Formula  Case  Theory  Remark  Isotropic hyperfine parameter a(⁶⁹Ga) [MHz]  ⁶⁹Ga anisotropic hyperfine parameter b (A∥ = a + 2b) [MHz]
GaN (gallium nitride)  Mn_Ga-P_N complex, charge 0, spin 2, about C3v symmetry, nucleus: Ga with 4 N at 1.94 to 2.01 Å, 4.65 Å from the atom with the most spin  DD-PBE0 on HSE06 geometries  the isotropic part lacks core polarization  3.90  0.28